[SevenNet-l3i5+D3(BJ) (machine-learned potential)] monoclinic In₃AlGa₂S₂Se₄ (space group No. 8): bulk modulus B = 28 GPa
[DFT-PBEsol] tetragonal Mn₂Fe₂Co₁₀NiPd (space group No. 139): computed electronic band gap = 0.00 eV
[MACE-MPA-0 (machine-learned potential)] monoclinic GeSi₂N₄ (space group No. 6): mean atomic volume = 11.2 A^3/atom
[HSE06@PBE] 1T-tin(IV) selenide, 2D sheet, 5 layers: computed min. direct gap = 1.443 eV [measured: bulk SnSe2 (CdI2 type, P-3m1): smallest direct gap = 1.97 eV (single crystal, 77 K, allowed direct transitions, optical absorption edge)]